Computed values

Calculations on ZnCd4SeSTe3 (Cm) with PET-OMat-S (machine-learned potential) yield a transverse speed of sound in a polycrystal of 1.713 km/s and an elastic Debye temperature of 181.3 K.
Calculations on a two-dimensional structure of FeCuO (P4/nmm) (1L) with DFT-LDA (remark: not the ground state; doubtful) yield a work function of 5.49 eV.
With r²SCAN, we obtain for Mg2Ga (P-62m) a lattice constant a of 5.402 Å, a lattice constant c of 4.719 Å, a density of 3.295 g/cm³, a mean distance to the nearest neighbour of 2.955 Å and a shortest distance between two atoms of 2.940 Å. As measured, Mg2Ga (P-62c) has a density of 3.25 g/cm³ (single crystal, X-ray density).
With r²SCAN, we obtain for the (100) surface of CdHg2SeTe2 (Cmc21) (20.2 Å film) an electron affinity of 4.66 eV.
With r2SCAN+SOC, we obtain for P replacing Se (site 2 of 2) in a sheet of ordered PtS0.5Se1.5 (1 out of 12) (remark: doubtful) a work function of 5.49 eV.
With r²SCAN, we obtain for Fe replacing Cu in PdCu4In (F-43m) (1 out of 16) a density of states within about 0.4 eV of the Fermi level of 0.400 states/eV per atom, a spin polarisation near the Fermi level of -16.82 %, a net spin moment of the cell of 3.418 μB and a largest spin moment on one atom of 3.186 μB.
With HSE, we obtain for Mn replacing Ge in ilmenite-type ZnGeO3 (1 out of 8) a theoretical widest gap near the Fermi level of 4.402 eV, a theoretical gap between filled and empty levels of 4.402 eV, a net spin moment of the cell of 3 μB and a largest spin moment on one atom of 2.750 μB.
With GGA-PBEsol, we obtain for a neutral vacancy on the La sublattice in MgLaSn (P31m) (supercell size: 27 atoms, reference: pure elements) a formation energy of 2.20 eV.
Calculations on the (11-20) surface plane of LaAuZnAs2 (P3m1) (8.6 Å thin film) with r²SCAN yield an electron affinity of 3.18 eV.
With r²SCAN, we obtain for S replacing N (site 2 of 2) in orthorhombic BeSiN2 (Pna2_1) (1 out of 32) (remark: doubtful: the cell isn't fully relaxed) a substitution energy of 5.50 eV.
Calculations on Ba3SrCu2O6 (C2) with r²SCAN yield a mean distance from Ba to its 7 nearest neighbours of 2.734 Å and a mean distance from Sr to its 7 nearest neighbours of 2.688 Å.
With r2SCAN+D3(BJ), we obtain for Lu replacing Hf in HfVS4 (P-3m1) (1 out of 6) a lattice constant a of 3.486 Å, a lattice constant c of 22.56 Å, a mean distance from the doped site to its 6 nearest neighbours of 2.584 Å and a change in volume per atom of -0.253 %.
With HSE, we obtain for a neutral vacancy on the Al sublattice (site 5 of 8) in ordered AlP0.125As0.375Sb0.5 (Pm) (supercell size: 32 atoms, reference: pure elements) (remark: doubtful: it includes the strain energy of another functional's geometry) a formation energy of 3.12 eV.
Calculations on a neutral vacancy on the Zr sublattice in Zr2O (P-31m) (supercell of 27 atoms, under zirconium-rich conditions) with PET-OMat-S (machine-learned potential) yield a formation energy of 1.96 eV.
With GGA-PBEsol, we obtain for the (010) surface plane of Mn2Ag2AlS6 (C2/m) (5.1 Å thin film) a surface energy of 0.65 J/m2.
Calculations on In replacing Cu (site 1 of 2) in Cu2ZnSnO4 (Pmm2) (1 out of 8) with HSE06+D3(BJ) (remark: doubtful: it includes the strain energy of another functional's geometry) yield a substitution energy of -0.28 eV.
With HISS, we obtain for Ti3S5Te (P3m1) a density of states within about 0.4 eV of the Fermi level of 0.230 states/eV per atom.
With TASK, we obtain for a neutral vacancy on the O sublattice (next to 2 Ti) in Sr3Ti2SnO9 (P-3m1) (cell size N_atoms = 30) a net spin moment of the cell of 2 μB and a largest spin moment on one atom of 0.380 μB.
With r²SCAN, we obtain for Ca3Ni8In (R3m) (remark: doubtful: it includes the strain energy of another functional's geometry) a formation energy of -0.15 eV/atom.
With r2SCAN+SOC, we obtain for vanadium replacing Nb in TaNb2Mo3 (P4/mmm) (1 out of 8) (remark: doubtful: it includes the strain energy of another functional's geometry) a substitution energy of 0.25 eV.
With r²SCAN, we obtain for the (110) surface plane of Heusler NbNi2Ga (4.2 Å thin film) a density of states within about 0.2 eV of the Fermi level of 0.695 states/eV per atom.
Calculations on the (110) surface of CoNi4 (I4/m) (11.6 Å film) with r²SCAN yield a net magnetic moment of 0.99 μB/atom.
With HSE, we obtain for Ag replacing Hf in HfSi2 (C2/c) (1 out of 10) a density of states within about 0.4 eV of the Fermi level of 0.181 states/eV per atom.
Calculations on Pd substituting for Ti in corundum-type Ti2O3 (R-3c) (1 in 16) with r²SCAN yield a lattice constant a of 5.085 Å, a lattice constant c of 13.91 Å, a mean distance from the doped site to its 6 nearest neighbours of 2.517 Å and a change in volume per atom of 0.633 %.
Calculations on the (110) surface plane of AuAgCu2 (Pmmm) (6.6 Å thin film) with r2SCAN+SOC yield a theoretical band gap of 0.00 eV.
With GGA-PBEsol, we obtain for Sb replacing Sn (3-fold site) in Sn2Ge4SeTe5 (P3m1) (1 out of 6) a lattice constant a of 4.168 Å, a lattice constant c of 21.31 Å, a mean distance from the doped site to its 3 nearest neighbours of 2.841 Å and a change in volume per atom of -0.737 %.
Calculations on Ta substituting for Np in NpO2 (Fm-3m) (1 in 8) with B3PW91 yield a net spin moment of the cell of 22 μB and a largest spin moment on one atom of 3.273 μB.
Calculations on HfZr2TaN4 (P3m1) with r2SCAN+SOC yield a density of states within about 0.4 eV of the Fermi level of 0.324 states/eV per atom.
With GGA-PBEsol, we obtain for SrIrNiZn (R3m) (remark: without LO-TO splitting) a highest zone-center phonon frequency of 254 cm-1.
With PET-OMat-S (machine-learned potential), we obtain for the (10-10) surface plane of Sc2MnRh3 (P-3m1) (11.5 Å thin film) a surface energy of 1.76 J/m2.
Calculations on the (010) surface of MgHgZnS3 (Imm2) (4.0 Å film) with GGA-PBEsol yield an ionization energy of 5.89 eV.
Calculations on Au substituting for Ir in VIr3 (Pm-3m) (1 in 24) with GGA-PBEsol yield a density of states within about 0.4 eV of the Fermi level of 0.745 states/eV per atom.